First-principles data

formula & space group & system & method & remark & result \\
\hline
BaHfSb2O8 & C2/m & - & HSE06 & doubtful & m$_h$* (harmonic average over directions) 3.780 mₑ \\
BIn$_2$N$_3$ & P3m1 & - & PBEsol & doubtful: the gap is so narrow that the bands may be inverted & m$_h$* (harmonic average over directions) 0.156 mₑ \\
BaPdCl6 & R-3m & - & r2SCAN+D3(BJ) & - & m$_h$* (harmonic average over directions) 1.486 mₑ \\
monoclinic Cu2SiS3 & Cc & +3% biaxial strain in the (001) plane & r2SCAN+D3(BJ)-ATM & - & m$_h$* (harmonic average over directions) 1.038 mₑ; elastic strain energy 16.79 meV per atom; direction-averaged in-plane stress σ$_{ip}$ (positive for tension) 5.002 GPa \\
CdCl$_{12}$Cs$_4$Sc$_2$ & R$\bar{3}$m & - & PBEsol & doubtful & m$_h$* (harmonic average over directions) 1.712 mₑ \\
ordered Mg$_{0.5}$Zn$_{0.5}$SnP$_2$O$_8$ & C2/m & - & PBEsol & - & m$_h$* (harmonic average over directions) 1.915 mₑ \\
C$_4$S$_6$ & P2$_1$/c & -2% biaxial strain in the (010) plane & rVV10 & - & m$_h$* (harmonic average over directions) 1.748 mₑ; elastic strain energy 0.623 meV per atom; direction-averaged in-plane stress σ$_{ip}$ (positive for tension) -0.271 GPa \\
CdBH5 & C2/c & -0.5% biaxial strain in the (001) plane & GLLB-SC & doubtful & m$_h$* (harmonic average over directions) 1.144 mₑ \\
ordered Mg$_{0.25}$Cd$_{0.25}$Hg$_{0.5}$S & Pmm2 & - & SCAN+rVV10 & - & m$_h$* (harmonic average over directions) 0.295 mₑ \\
Ba$_3$O$_7$Ti$_2$ & Imm2 & - & PBEsol & doubtful & m$_h$* (harmonic average over directions) 6.053 mₑ \\
Lu2SSe2 & Immm & - & TASK & - & m$_h$* (harmonic average over directions) 0.436 mₑ \\
BiGaHf$_2$Pd$_2$ & P$\bar{4}$m2 & - & PBEsol & doubtful: the gap is so narrow that the bands may be inverted & m$_h$* (harmonic average over directions) 0.703 mₑ \\
alpha-nickel molybdate & - & +1.6% biaxial strain in the (100) plane & PBEsol & doubtful & m$_h$* (harmonic average over directions) 3.461 mₑ \\
B$_3$N$_6$NaPb$_2$Sr$_2$ & Fmmm & - & PBEsol & doubtful & m$_h$* (harmonic average over directions) 0.542 mₑ \\
beta-Mg2P2O7 & C2/m & - & mTASK & doubtful & m$_h$* (harmonic average over directions) 2.388 mₑ \\
C$_6$H$_{10}$S$_2$ & P2$_1$/c & -0.75% biaxial strain in the (001) plane & r2SCAN+D3(BJ) & - & m$_h$* (harmonic average over directions) 1.382 mₑ \\